Computed values

Task: estimate the HSE06 hybrid DFT result for Se2 Sr1 (space group No. 15) (at the lattice parameters of SrS$_2$).
Answer: mean nearest-neighbour (NN) spacing 2.600 angstrom and average Se-site bond length (first coordination sphere) 2.403 angstrom

Q: What does r2SCAN+SOC give for Au1 Ti2 (space group No. 139)?
A: The formation energy per atom is -0.40 eV/atom.

Task: estimate the HSE06 hybrid DFT result for At1 Bi1 S1 (space group No. 11).
Answer: computed E$_g$ 2.08 eV

Q: What does MACE-MPA-0 (machine-learned potential) give for Co1 Fe1 Rh1 Si1 (space group No. 216) (ε_[001] = -2%, uniaxial)?
A: The V/N is 12.2 Å^3/atom.